Calculated properties

- single He atom on free-standing single-layer 1H-MoSe₂ with a monovacancy in the upper Se plane: HSE06-D3(BJ) on r2SCAN+rVV10 geometries (remark: r2SCAN+rVV10 missed its lab check on the few such cases measured; partly strain, at r2SCAN+rVV10's lattice constant) ΔE_TS for permeation (vs. free gas) 4.52 eV, barrier to pass through the sheet from the upper-side physisorption well 4.56 eV
- isolated N₂ molecule on free-standing 1L h-BN with a 4-atom pore formed by removing one N and its three nearest neighbours, whose 6 rim atoms are each bonded to one H: rev-vdW-DF2 on r2SCAN+rVV10 geometries (remark: r2SCAN+rVV10 missed its lab check on the few such cases measured; partly strain, at r2SCAN+rVV10's lattice constant) ΔE_TS for permeation (vs. free gas) 1.36 eV, E_a for membrane permeation (from the physisorbed state) 1.51 eV
- single Ar atom on suspended graphene containing a Stone–Wales defect: RPBE-D3(0) on r2SCAN+rVV10 geometries (remark: r2SCAN+rVV10 missed its lab check on the few such cases measured; bonds of the sheet break open; partly strain, at r2SCAN+rVV10's lattice constant) ΔE_TS for permeation (vs. free gas) 14.04 eV, E_a for membrane permeation (from the physisorbed state) 14.13 eV
- one NO molecule on free-standing graphene with a six-atom hole (one ring) whose 6 rim atoms each carry one H: RPBE-D3(0) on r2SCAN+rVV10 geometries (remark: r2SCAN+rVV10 missed its lab check on the few such cases measured; bonds of the sheet break open; the molecule pulls one of the sheet's atoms from its place; one such state, which may not be the lowest) ΔE_chem vs free gas 0.528 eV
- one HF molecule on free-standing pristine monolayer InSe: RPBE-D3(0) on r2SCAN+rVV10 geometries (remark: r2SCAN+rVV10 missed its lab check on the few such cases measured; bonds of the sheet break open; the molecule splits and forms again on the way; partly strain, at r2SCAN+rVV10's lattice constant) ΔE_TS for permeation (vs. free gas) 1.69 eV, E_a for membrane permeation (from the physisorbed state) 1.83 eV
- one Ne atom on free-standing graphene with a divacancy whose 4 rim atoms each carry one H: HSE06-D3(BJ) on r2SCAN+rVV10 geometries (remark: r2SCAN+rVV10 missed its lab check on the few such cases measured; partly strain, at r2SCAN+rVV10's lattice constant) ΔE_TS for permeation (vs. free gas) 3.51 eV, E_a for membrane permeation (from the physisorbed state) 3.54 eV
- single He atom on free-standing single-layer 1H-WSe₂ with a monovacancy in the upper Se plane: RPBE-D3(0) on r2SCAN+rVV10 geometries (remark: r2SCAN+rVV10 missed its lab check on the few such cases measured; partly strain, at r2SCAN+rVV10's lattice constant) ΔE_TS for permeation (vs. free gas) 5.17 eV, barrier to pass through the sheet from the upper-side physisorption well 5.21 eV
- one Ar atom on free-standing single-layer 1H-WSe₂ with an opposite-face Se divacancy of minimal separation: HSE06-D3(BJ) on r2SCAN+rVV10 geometries (remark: r2SCAN+rVV10 missed its lab check on the few such cases measured; bonds of the sheet break open; new bonds form within the sheet; partly strain, at r2SCAN+rVV10's lattice constant) ΔE_TS for permeation (vs. free gas) 5.06 eV, E_a for membrane permeation (from the physisorbed state) 5.25 eV